Calculated properties

formula  case  theory  remark  result
a-InGaZnO (In:Ga:Zn = 2:3:1)  nearest metal to an H on metal at an O vacancy holding one H (charge -1; with two electrons trapped on metals)  r²SCAN ΔSCF  not checked against measurements; a learned potential made the glass; some sites may ionize in a larger cell; some sites include a lasting rearrangement of the glass; most sites are probably less stable than at charge +1  1σ of the Zn 2p CLS (N = 4 sites with Zn as that atom) 0.39 eV
amorphous In-Ga-Zn oxide (In:Ga:Zn = 5:1:3)  metal with a share of the trapped electrons at interstitial H (charge -1; with two electrons trapped on metals)  HSE06 ΔSCF on r²SCAN geometries  not checked against measurements; a learned potential made the glass; most sites may ionize in a larger cell; most sites include a lasting rearrangement of the glass; most sites are probably less stable than at charge +1  1σ of the Zn 2p CLS (N = 7 sites with Zn as that atom) 0.11 eV
a-InGaZnO (In:Ga:Zn = 4:2:3)  nearest metal to an H on metal at interstitial H (charge -1)  HSE06 ΔSCF on r²SCAN geometries  not checked against measurements; a learned potential made the glass; some sites include a lasting rearrangement of the glass; most sites probably have a lower form  1σ of the Zn 2p CLS (N = 8 sites with Zn as that atom) 0.19 eV
InGaZnO4 with an amorphous structure  metal atom (of those within 4 Å) whose 1s level changes most at interstitial H (charge +1)  HSE06 ΔSCF on r²SCAN geometries  not checked against measurements; a learned potential made the glass; some sites aren't minima in HSE06; some sites include a lasting rearrangement of the glass  1σ of the Zn 2p CLS (N = 27 sites with Zn as that atom) 0.33 eV